Q: What does DFT-HSE06 give for barium magnesium sulfide (Ba4MgS5) (space group R-3m, #166)?
A: The elastic Debye temperature is 235.9 K.

Task: estimate the DFT-r2SCAN result for ordered Sr0.5Ca0.5O (space group R-3m, #166).
Answer: elastic Debye temperature 528.4 K

Task: estimate the DFT (LDA) result for aluminum thiophosphate (space group I-4, #82).
Answer: elastic Debye temperature 335.7 K

Task: estimate the DFT-PBEsol result for Ti5Pd (space group Cmmm).
Answer: elastic Debye temperature 318.4 K

Task: estimate the DFT-PBEsol result for Ba2Te3S (space group P1).
Answer: elastic Debye temperature 135.0 K

Q: What does optB88-vdW give for strontium lithium arsenide (SrLiAs) (space group P63/mmc, #194)?
A: The elastic Debye temperature is 340.4 K.

Task: estimate the DFT-PBEsol result for BaCu2 (space group P6/mmm).
Answer: elastic Debye temperature 211.0 K

Task: estimate the DFT-PBEsol result for titanium tin oxide (Ti2SnO6) (space group P-31m, #162).
Answer: elastic Debye temperature 686.0 K

Task: estimate the optPBE-vdW result for the Mg-Sc-Cu-Zn compound MgScCuZn (space group F-43m, #216).
Answer: elastic Debye temperature 368.6 K

Q: What does DFT-PBEsol give for the Hf-Zr-Pt compound Hf2ZrPt (space group P4/mmm, #123)?
A: The elastic Debye temperature is 259.7 K.

Q: What does PET-OMAD-S+D3(BJ) (machine-learned potential) give for Al3NP2 (space group C222, #21)?
A: The elastic Debye temperature is 570.5 K.

Task: estimate the DFT-PBEsol result for the Ag-Cu-Sn compound AgCu2Sn (space group Ama2, #40).
Answer: elastic Debye temperature 255.7 K

Q: What does MACE-MPA-0 (machine-learned potential) give for CaNiOS (space group Cmc21)?
A: The elastic Debye temperature is 409.9 K.

Task: estimate the DFT-PBEsol result for TiMoSi4C6 (space group Pmm2, #25).
Answer: elastic Debye temperature 671.4 K

Experimentally, AgInTe2 (I-42d) has a Debye temperature of 155.9 K (extrapolated to 0 K).
Task: estimate the PET-OMAD-S (machine-learned potential) result for AgInTe2 (space group R3m).
Answer: elastic Debye temperature 137.5 K

Task: estimate the MACE-MPA-0 (machine-learned potential) result for Rb2Zn2OSe2 (space group C2/m, #12).
Answer: elastic Debye temperature 208.1 K